Simulation summary

With SevenNet-l3i5 (machine-learned potential), we obtain for Co₂GeHfSi [Cmcm, orthorhombic] a volume of 13.9 Å³/atom.